a mean-field microkinetic model on optB88-vdW//rev-vdW-DF2 (worse than guessing on published processes) run on thermal, non-plasma ALD of copper films on Cu(111) from Cu(dmap)2, O2 and H2 in sequence, doses: 10 Pa for 2 s then 100 Pa for 10 s then 100 Pa for 10 s, with 5 s purges, dmap: 1-dimethylamino-2-propoxide (remark: this model missed its lab check; deposition by the precursor itself is probably false at low temperatures; the precursor already loosens a ligand as it lands; the model has no sink for the precursor's carbon, so any that stays limits growth; saturation is unsure, as dense layers rebuild the surface; no growth of Cu, with solid CuO favoured; that may be false, as this functional puts deposition too far uphill) finished: net Cu atom uptake per ALD cycle at 100 °C = 0.00 atoms/nm²